Computed values

Task: estimate the RPBE result for α-Al2O3 (R-3c).
Answer: effective mass of electrons 0.37 m0

Q: What does PBEsol give for InGa5N6 (Cm)?
A: The volume is 12 Å³/atom.

Q: What does PBEsol give for MgMn3Se4 (P-4m2)?
A: The maximum atom-resolved spin moment is 4.038 Bohr magnetons.

Q: What does GLLB-SC give for a 2D form of SnSSe (-2.4% uniaxial strain along a shortest lattice vector)?
A: The effective mass of electrons is 0.35 m0.